Crystal & Space group & System & Functional & Calculated band gap [eV] \\
\hline
(010) orthorhombic InAl$_{2}$AsSb$_{2}$ surface & Imm2, orthorhombic & 6.5 Å slab & HSE06 & 0.70 \\